{"formula": "Sn₅S₃SeTe", "sg": "R3m", "xc": "r²SCAN", "calculated smallest direct gap [eV]": 0.289}